First-principles data

[r²SCAN+rVV10] OsSiS (#31), elements: metals: ΔE for the lowest-energy site swap of two unlike atoms = 4.54 eV
[r²SCAN+U] nickel gallate (#91), elements: metals: ΔE for the lowest-energy site swap of two unlike atoms = 0.28 eV
[r²SCAN+rVV10] CsThCuPo3 (Cmcm), elements: metals (remark: another defect is cheaper): ΔE for the lowest-energy site swap of two unlike atoms = 2.01 eV
[r2SCAN meta-GGA] epsilon-FeSi (P213), elements: metals: ΔE for the lowest-energy site swap of two unlike atoms = 2.29 eV
[HSE06 hybrid DFT] KPd2GaSe4 (P4/nmm), elements: metals: ΔE for the lowest-energy site swap of two unlike atoms = 1.54 eV
[r2SCAN meta-GGA] Zr6Ni7Sn6 (P-4m2) (remark: another defect is cheaper): ΔE for the lowest-energy site swap of two unlike atoms = 3.18 eV
[r2SCAN meta-GGA] SrZn2 (Imma), elements: metals: ΔE for the lowest-energy site swap of two unlike atoms = 3.03 eV
[r2SCAN meta-GGA] Ca2Ni14B (#136), elements: metals: ΔE for the lowest-energy site swap of two unlike atoms = 2.03 eV
[r²SCAN+U] orthorhombic barium bismuth titanate (#36), elements: metals: ΔE for the lowest-energy site swap of two unlike atoms = 0.13 eV
[r2SCAN meta-GGA] YFe3Si2 (#191), elements: metals: ΔE for the lowest-energy site swap of two unlike atoms = 2.05 eV
[HSE06 hybrid DFT] LiBaPdAlS4 (I-4), elements: metals: ΔE for the lowest-energy site swap of two unlike atoms = 0.39 eV
[r²SCAN+rVV10] In4As3P (#215): ΔE for the lowest-energy site swap of two unlike atoms = 3.01 eV